First-principles data

formula & space group & lab value & theory & shear modulus [GPa] & Young's modulus [GPa] & Poisson ratio & density [g/cm³] & hydrostatic bulk modulus [GPa] & universal anisotropy index \\
\hline
RbGa$_3$ & #119 & - & r2SCAN meta-GGA & 28.5 & 68.4 & 0.20 & 4.96 & 37.7 & 0.70 \\
MgZn2-type BaMg$_2$ & - & - & r2SCAN meta-GGA & 13.5 & 33.7 & 0.25 & 3.03 & 22.6 & 0.17 \\
BaIn$_4$Ga & #63 & - & r2SCAN meta-GGA & 8.7 & 24.2 & 0.39 & 6.60 & 38.3 & 1.6 \\
C$_9$H$_4$FeN$_2$O$_4$ & #14 & - & r2SCAN+rVV10 & 13.2 & 35.3 & 0.33 & 2.23 & 26.0 & 6.9 \\
NH4AuBr3 & Pmc21 & - & r2SCAN+rVV10 & 8.3 & 22.1 & 0.33 & 4.77 & 19.5 & 6.0 \\
KIn$_5$S$_8$ & #12 & - & r2SCAN meta-GGA & 18.8 & 49.4 & 0.31 & 4.30 & 42.0 & 1.1 \\
ordered Ba$_{0.5}$Sr$_{0.5}$B$_6$ & #225 & - & r2SCAN meta-GGA & 130 & 304 & 0.17 & 3.89 & 151 & 0.62 \\
Y$_3$Ag$_2$Zn & #123 & - & r2SCAN meta-GGA & 32.6 & 84.7 & 0.30 & 6.48 & 69.7 & 0.19 \\
VNiRuPt & Pmmm & - & r2SCAN meta-GGA & 134 & 334 & 0.25 & 12.8 & 225 & 0.78 \\
SrLa$_3$Pd$_8$ & #160 & - & r2SCAN meta-GGA & 31.1 & 85.2 & 0.37 & 9.37 & 108 & 0.63 \\
Cu$_2$MgSiS$_4$ & #121 & Cu2MgSiS4 (phase not stated): density = 3.392 g/cm³ (X-ray density, orthorhombic) & r2SCAN meta-GGA & 32.3 & 85.6 & 0.32 & 3.44 & 81.1 & 0.75 \\
Ba6Bi2ON & Fm-3m & - & r2SCAN+rVV10 & 25.7 & 64.1 & 0.25 & 6.49 & 42.3 & 0.00 \\
HoIrSi$_3$ & #107 & - & r2SCAN meta-GGA & 64.5 & 168 & 0.30 & 8.69 & 140 & 0.07 \\
C$_6$H$_{14}$N$_4$S$_2$ & #2 & - & r2SCAN+rVV10 & 5.5 & 14.3 & 0.31 & 1.32 & 11.7 & 1.7 \\
SrCa$_2$Mg$_2$In$_2$ & #166 & - & r2SCAN meta-GGA & 24.4 & 57.2 & 0.17 & 3.38 & 27.8 & 0.36 \\
Dy$_3$SnC & #221 & - & r2SCAN meta-GGA & 68.4 & 164 & 0.20 & 8.89 & 89.5 & 0.10 \\